Calculated properties

With PET-OMat-S (machine-learned potential), we obtain for orthorhombic FeMnNiPt (Pmmm) (-3% [100] uniaxial strain) an energy relative to the unstrained cell of 4.001 meV/atom and a uniaxial stress, positive in tension of -3.326 GPa.

Calculations on monoclinic In₂Ni₃Sn₂ (C2/m) with AM05 yield a volume of 18 Å³/atom.